HfTa2CN2 in P3m1 by SevenNet-0 (machine-learned potential) → formation energy from the elements -1.1 eV/atom
PbSe2Te2Zn3 in R3m by PET-MAD-S 1.6 (machine-learned potential) → formation energy from the elements -0.5 eV/atom